CdLiRbSeS (#20) was studied in HSE (remark: doubtful: it includes the strain energy of another functional's geometry), where its formation energy referenced to the I-4m2 phases of RbLiCdS2 and RbLiCdSe2 equals 2.434 meV/atom.

Within DFT-LDA, Rb2Li2Cd2SeS3 (C2) (remark: doubtful: it includes the strain energy of another functional's geometry) is found to have a formation energy referenced to the I-4m2 phases of RbLiCdS2 and RbLiCdSe2 of 2.816 meV/atom.